Computed values

When SrMgCdAs2O8 [R3] is calculated with HSE06 (remark: doubtful: it includes the strain energy of another functional's geometry), the mixing energy relative to SrMg2As2O8 and SrCd2As2O8 in the R-3 structure is 21.74 meV per atom.